Simulation summary

- zinc beryllium selenide ZnBeSe2 in R3m, temperature: 300: Boltzmann equation in r²SCAN+rVV10 mean lattice thermal conductivity at 300 K by the Boltzmann equation in r2SCAN 23.46 W/(m K), lattice thermal conductivity in r2SCAN with dispersion forces at 300 K in the worst direction 19.9 W/(m K), ratio of the best direction's lattice thermal conductivity to the worst's at 300 K by the Boltzmann equation in r2SCAN 1.27, mean width of the phonons, as a share of their frequency, at 300 K by the Boltzmann equation in r2SCAN 0.60 %, share of the lattice thermal conductivity that is tunnelling between modes at 300 K by the Boltzmann equation in r2SCAN 0.00 %
- Mg2Cd2SeS3 in R3m, temperature: 300: Boltzmann equation in r²SCAN mean lattice thermal conductivity at 300 K by the Boltzmann equation in r2SCAN 6.72 W/(m K), lattice thermal conductivity in r2SCAN at 300 K in the worst direction 3.66 W/(m K), ratio of the lattice thermal conductivity in r2SCAN at 300 K in the best direction to that in the worst 2.3, mean width of the phonons, as a share of their frequency, in r2SCAN at 300 K 1.4 %, share of the lattice thermal conductivity that is tunnelling between modes at 300 K by the Boltzmann equation in r2SCAN 2.62 %